DFT-r2SCAN predicts that the neutral V_Cs defect in ordered Cs0.5K0.5MgSb [P4mm] (24-atom cell, chemical potentials of the pure elements) has a formation energy of 2.12 eV.

DFT (LDA) gives an atomically thin sheet of Ge2Si10H3 (outermost H replaced by F) an electron affinity of 6.45 eV.

HSE06+D3(BJ) gives an atomically thin sheet of ScIBr [P21/m] (3-layer slab) a calculated band gap E_g of 0.00 eV.

optPBE-vdW gives the Al_Ga defect in Ga2Se2Te [I41md] (substituted fraction x = 1/12) (remark: doubtful: it includes the strain energy of another functional's geometry) a substitution energy E_sub of -0.72 eV.

SCAN+rVV10 gives the As_Pb defect in α-lead(II) oxide (substituted fraction x = 1/16) (remark: doubtful: it includes the strain energy of another functional's geometry) a substitution energy E_sub of 1.09 eV.

rVV10 gives ruthenium monosulfide [P4/nmm] a DOS within ~0.2 eV of E_F of 0.339 states/eV per atom and an average v_F of 4.661 10⁵ m/s.

optB86b-vdW gives the Nb_Au defect (next to 10 Au and 2 Sn) in ζ′-Au5Sn (substituted fraction x = 1/20) (remark: doubtful: it includes the strain energy of another functional's geometry) a substitution energy E_sub of 0.21 eV.

DFT-r2SCAN gives BaSrMgZnN [Pmmm] an enthalpy of formation of -0.34 eV atom⁻¹.

HISS predicts that Mg substituting for Al in AgAlSSe [I212121] (1 in 8) has a calculated largest gap near E_F of 2.726 eV, a calculated highest occupied to lowest unoccupied eigenvalue gap of 0.000 eV and a largest local spin magnetic moment μ_spin of 0.142 Bohr magnetons.

HLE16 predicts that a sheet of Ga6Te3SeS2 [Cm] (1 layer) (remark: doubtful) has an electron affinity of 4.43 eV.

DFT-HSE06 predicts that a neutral Ga-on-B antisite in Ga4BAs5 [R3m] (70-atom cell) has a calculated largest gap near E_F of 0.793 eV and a calculated highest occupied to lowest unoccupied eigenvalue gap of 0.793 eV.

r2SCAN+rVV10 gives TiZn (101) [P4/mmm] (18.0 Å slab) a surface energy of 2.19 J m⁻².

DFT-PBEsol predicts that ScCu3Ga2 [P63/mmc] has a frequency of the lowest Γ-point optical mode (negative values denote imaginary frequencies) of 60.49 1/cm.

PET-OMat-S (machine-learned potential) predicts that La8Ge3Se5 [R-3m] has a bulk modulus of 60 GPa.

DFT-PBEsol gives the neutral V_Te defect in In2SbTe [P4/mmm] (32-atom host supercell) a DOS within ~0.4 eV of E_F of 0.412 states/eV per atom.

MACE-MPA-0 (machine-learned potential) predicts that Ag2Cu5 [R-3m] has a frequency of the lowest Γ-point optical mode (negative values denote imaginary frequencies) of 36.61 1/cm.

DFT-HSE06 gives the (110) surface of ZnInSn [F-43m] (18.6 Å film) an E_vac − E_F of 4.10 eV.

HISS gives KNaPdS2 [Cmc21] a calculated smallest valence-to-conduction band gap at the same k-point of 3.306 eV.

DFT-HSE06 gives NbMn2 Laves phase (10-10) (12.4 Å slab) a DOS within ~0.2 eV of E_F of 0.794 states/eV per atom.

DFT-HSE06 gives M'-lutetium tantalate [P2/c] a calculated largest gap near E_F of 5.666 eV and a calculated highest occupied to lowest unoccupied eigenvalue gap of 5.666 eV.

DFT-r2SCAN gives SrMg4Ge3 [P4/mmm] a unit-cell parameter a of 4.538 Å, a lattice constant c of 8.776 Å, a density of 3.700 g/cm3, a ⟨d_NN⟩ of 2.781 Å and a mean separation ⟨d⟩ between strontium and its 16 closest neighbors of 3.526 Å.

DFT-HSE06 gives the O_F defect in SnFBr [P21/m] (substituted fraction x = 1/12) (remark: doubtful: it includes the strain energy of another functional's geometry) a substitution energy E_sub of 2.44 eV.

DFT-HSE06 gives the Te_I defect (5-fold site) in Ba4PoI4 [C2/m] (substituted fraction x = 1/12) a DOS within ~0.4 eV of E_F of 0.413 states/eV per atom.

TASK gives ordered LaTa0.5Nb0.5O4 [Cm] a m_e* of 1.19 mₑ.

DFT-PBEsol predicts that Co2PdNi2 [I4/mmm] has a DOS within ~0.2 eV of E_F of 1.056 states/eV per atom, a spin polarization near the Fermi level of -70.24 %, an arithmetic mean of the Voigt and Reuss shear moduli of 108.1 GPa, a Young's modulus (Voigt–Reuss–Hill average) of 279.3 GPa, a second-order elastic constant C11 of 404.6 GPa and a second-order elastic constant C12 of 95.29 GPa.

optB86b-vdW predicts that a slab cut parallel to the (10-11) plane of Ti3In2 (approximately 8 Å thick, {411} in cubic notation, with thallium replacing the outermost indium) has a net magnetization of 0.25 Bohr magnetons per atom.

HSE12s predicts that the (100) surface of Mg5Se4Te [I-4m2] (8.6 Å film) has a calculated band gap E_g of 2.92 eV.

DFT-PBEsol gives MnFeAs [F-43m] a bulk modulus of 170 GPa.

vdW-DF2 gives V5MoFe4 (110) [P4/mmm] (8.2 Å slab) (remark: doubtful: it includes the strain energy of another functional's geometry) a surface energy of 2.05 J m⁻².

DFT-r2SCAN predicts that the neutral N_C defect in HfTi4C2N3 [C2/m] (30-atom host supercell) has an average outward breathing displacement of the defect's nearest neighbours of 0.016 Å and a maximum host-atom displacement of 0.026 Å.

DFT-r2SCAN gives Be8PO7 [Cm] (two solute atoms far from each other) (remark: doubtful) a total spin magnetic moment of the cell of 0.000 Bohr magnetons and a largest local spin magnetic moment μ_spin of 0.273 Bohr magnetons.

DFT (LDA) predicts that La2YCu3O6 (110) [C2/m] (7.2 Å slab) has an electron affinity of 2.04 eV.